amorphous SiO2 with 4.1 OH per 100 Å² of surface, W(CO)6 adsorbed on a full inhibitor layer of (dimethylamino)trimethylsilane (bound by SiMe3(NMe2) + H* → SiC3H9* + C2H7N; 2.8 per nm²), less one molecule per cell,, simulation cell cross-section 1.45 nm²
functional: transition-state theory on HSE06-D3(BJ)//r2SCAN+rVV10
remark: not checked against measurements; one patch of a glass that a learned potential made; the slab has a lower form; with estimated vibrations
Ea(molecular desorption, 250 °C) in the Arrhenius rate law: 0.60 eV
log10[k_des,mol (s⁻¹)] at 150 °C: 9.4
log10[k_des,mol (s⁻¹)] at 250 °C: 10.8
log10[k_des,mol (s⁻¹)] at 350 °C: 11.7

clean (110) surface of tungsten, WCl5 adsorbed on a full inhibitor layer of acetic acid (bound by AcOH → C2H3O2* + ½ H2; 7.4 per nm²), simulation cell cross-section 1.48 nm²
functional: transition-state theory on optB88-vdW//r2SCAN+rVV10
remark: not checked against measurements; the adsorbed precursor is ionized, so this holds only at about one per cell; with estimated vibrations
Ea(molecular desorption, 400 °C) in the Arrhenius rate law: 1.17 eV
log10[k_des,mol (s⁻¹)] at 250 °C: 5.7
log10[k_des,mol (s⁻¹)] at 400 °C: 8.2
log10[k_des,mol (s⁻¹)] at 550 °C: 9.8

(0001) surface of β-Si3N4 with 6.0 OH and 6.0 NH groups per square nanometre, Hf(NO3)4 adsorbed, simulation cell cross-section 1.50 nm²
functional: transition-state theory on optB88-vdW//r2SCAN+rVV10
remark: not checked against measurements; includes a surface proton's move; the slab has a lower form
Ea(molecular desorption, 250 °C) in the Arrhenius rate law: 1.75 eV
log10[k_des,mol (s⁻¹)] at 150 °C: -1.7
log10[k_des,mol (s⁻¹)] at 250 °C: 2.3
log10[k_des,mol (s⁻¹)] at 350 °C: 5.0
log10[k_des,mol (s⁻¹)] at 450 °C: 6.9

bare Ru(0001), tetraisopropoxohafnium adsorbed on a full inhibitor layer of butanethiol (bound by BuSH → C4H9S* + ½ H2; 5.7 per nm²), less one molecule per cell,, 1.57 nm² cell
functional: transition-state theory on optB88-vdW//r2SCAN+rVV10
remark: not checked against measurements; with estimated vibrations
Ea(molecular desorption, 250 °C) in the Arrhenius rate law: 1.26 eV
log10[k_des,mol (s⁻¹)] at 150 °C: 4.8
log10[k_des,mol (s⁻¹)] at 250 °C: 7.7
log10[k_des,mol (s⁻¹)] at 350 °C: 9.6